At the r2SCAN level, Rh1 Sn4 (P4/mmm) shows a ρ of 7.95 g/cm3, a decomposition energy (negative if stable) of 85 meV atom⁻¹, an E_coh per atom of 3.86 eV/atom and a N(EF) of 0.38 per eV per atom.

At the r2SCAN level, scheelite calcium chromate(VI) shows a ρ of 3.51 g/cm3, a decomposition energy (negative if stable) of 27 meV atom⁻¹ and an E_coh per atom of 5.32 eV/atom. When CaCrO4 (I41/amd) is measured, the density is 3.22 g/cm³ (293 K).

According to PBE, Gd2CO (R-3m) has a ρ of 8.82 g/cm3, a decomposition energy (negative if stable) of -27 meV atom⁻¹, an E_coh per atom of 6.21 eV/atom and a N(EF) of 0.10 per eV per atom.

At the PBE level, cubic manganese hexafluorozirconate shows a ρ of 3.01 g/cm3, a decomposition energy (negative if stable) of -55 meV atom⁻¹ and an E_coh per atom of 5.37 eV/atom. In experiments on it, the density is 3.177 g/cm³ (cubic, ordered ReO3 type, X-ray density).

According to r2SCAN, Li5EuS4 (R-3m) has a ρ of 2.81 g/cm3, a decomposition energy (negative if stable) of 78 meV atom⁻¹, an E_coh per atom of 3.76 eV/atom and a N(EF) of 0.18 per eV per atom.

At the r2SCAN level, Th(AsO4)Cl (C2/m) shows a ρ of 5.59 g/cm3, a decomposition energy (negative if stable) of -57 meV atom⁻¹ and an E_coh per atom of 5.57 eV/atom.

According to r2SCAN, Al1 Os1 Pd1 Sc1 (F-43m) has a ρ of 10.03 g/cm3, a decomposition energy (negative if stable) of 48 meV atom⁻¹, an E_coh per atom of 5.65 eV/atom and a N(EF) of 0.23 per eV per atom.

At the PBE level, Au2 Ba1 S4 Sn1 (C2221) shows a ρ of 6.02 g/cm3, a decomposition energy (negative if stable) of -24 meV atom⁻¹ and an E_coh per atom of 3.70 eV/atom. As measured, Au2 Ba1 S4 Sn1 (C2221) has a density of 6.34 g/cm³ (orthorhombic, calculated from lattice parameters).

According to r2SCAN, scandium orthotantalate (ScTaO4) (Pc) has a ρ of 7.40 g/cm3, a decomposition energy (negative if stable) of 31 meV atom⁻¹ and an E_coh per atom of 7.34 eV/atom.

According to r2SCAN, Co10 Fe1 Ge5 Mn4 (I4/m) has a ρ of 8.87 g/cm3, a decomposition energy (negative if stable) of -9 meV atom⁻¹, an E_coh per atom of 4.48 eV/atom and a N(EF) of 0.25 per eV per atom.

According to BEEF-vdW, Ba1 Br6 Li2 Sr1 (Pm) has a ρ of 3.91 g/cm3.

At the r2SCAN level, Gd3 Sn1 (Pm-3m) shows a ρ of 8.43 g/cm3, an E_coh per atom of 4.37 eV/atom and a N(EF) of 0.48 per eV per atom.

According to optB86b-vdW, (H3O)Br·H2O (P1) has a ρ of 2.03 g/cm3 and a decomposition energy (negative if stable) of 17 meV atom⁻¹. Experiment gives HBr(H2O)2 (solid, P21/c) a density of 2.11 g/cm³ (258 K).

According to PBE, defect chalcopyrite cadmium selenogallate has a ρ of 4.99 g/cm3 and an E_coh per atom of 2.98 eV/atom. In the lab, it shows a density of 5.32 g/cm³ (defect chalcopyrite).

At the PBE level, Ga7 Zn1 Zr2 (Pmmm) shows a ρ of 6.82 g/cm3, a decomposition energy (negative if stable) of 35 meV atom⁻¹, an E_coh per atom of 3.55 eV/atom and a N(EF) of 0.34 per eV per atom.

According to r2SCAN+rVV10, LiAgCdO2 (C2/m) has a ρ of 6.77 g/cm3, a decomposition energy (negative if stable) of 72 meV atom⁻¹ and an E_coh per atom of 3.50 eV/atom.